Simulation summary

Formula & System & Method & Mean Bader charge of Na [e] & Mean Bader charge of Zr [e] & Mean Bader charge of O [e] \\
\hline
Na-substituted Pbca ZrO$_2$ (antipolar orthorhombic), Na/(all cations) = 6.25%, compensating O vacancy site fraction = 4.69% & unstressed, disorder represented by a single Zr$_{30}$Na$_2$O$_{61}$ quasirandom cell & r²SCAN+rVV10 & 0.88 & 2.68 & -1.35 \\